Calculated properties

compound & symmetry & system & theory & V/N [Å3/atom] \\
\hline
In2GaAlP3Sb & Cm & - & HSE06 & 25.0 \\
tetragonal CuHg$_2$GaSe$_4$ & I$\bar{4}$2m, No. 121 & - & BLYP+D3(BJ) & 25.9 \\
Ba5SSe4 & Immm & - & OFR2 & 34.5 \\
rhombohedral Li$_2$CdSnBr$_6$ & R3, No. 146 & biaxial ε$_∥$ = +0.75%, (10$\bar{1}$0) plane & r²SCAN & 27.9 \\